DFT results

| compound | symmetry | method | result |
|---|---|---|---|
| Cs3Ta2As4O12Cl | No. 2 | evGW0 | calculated band gap 5.65 eV |
| strontium magnesium nitride (SrMg2N2) | No. 164 | r2SCAN | bulk modulus 102 GPa |
| La7O6(O2)5 | C2/m | r2SCAN | volume 14.9 Å³/atom |
| Ta-Ga compound Ta7Ga2 | No. 139 | r2SCAN | net magnetic moment 0.00 μB/atom |